Computed values

Calculations on Ba3PuTi2O9 in P-3m1 with HSE06 yield a computed minimum direct band gap of 3.21 eV.

With r2SCAN+U, we obtain for monoclinic Li4Cu3Mn(PO4)4 in Pm a computed minimum direct band gap of 0.89 eV.

Calculations on orthorhombic SrLa2O4 in Pnma with HSE06 yield a computed minimum direct band gap of 4.75 eV and a computed E_g^SOC of 4.67 eV.

Calculations on orthorhombic BaCd(SeO3)2 in Pnma with HSE06 yield a computed minimum direct band gap of 4.66 eV and a computed E_g^SOC of 4.64 eV.

Calculations on monoclinic Sr2SnBiAs in P2_1/m with HSE06 yield a computed minimum direct band gap of 0.81 eV, a computed E_g^SOC of 0.21 eV and a computed minimum direct band gap with spin-orbit coupling of 0.63 eV.

Calculations on monoclinic CsAgYBr6 in C2 with HSE06 yield a computed minimum direct band gap of 1.29 eV.

With HSE06, we obtain for hexagonal Ba3Ti3O6(BO3)2 in P-62m a computed minimum direct band gap of 4.15 eV and a computed E_g^SOC of 3.72 eV.

With HSE06, we obtain for Be2Br3Cl in Cm a computed minimum direct band gap of 6.86 eV and a computed E_g^SOC of 6.72 eV.